Simulation summary

With r2SCAN on r2SCAN+rVV10 geometries, we obtain for a free-standing (101) slab of polar orthorhombic (Pca21) HfO2 with 8 cation layers (polar axis c, at -1.5% biaxial strain, with 1 × (OH⁻ added on the positive face and H⁺ added on the negative face) per 35 Å² cell) (remark: not checked against measurements) a surface energy (mean of both faces, relative to the equally strained crystal and free H2O at 0 K) of 1.3 J m⁻², an energy relative to the bulk monoclinic (P21/c) phase without strain and free H2O at 0 K of 440.8 meV per cation and an energy of the equally strained parent crystal relative to the unstrained bulk monoclinic (P21/c) phase of 88.0 meV per cation.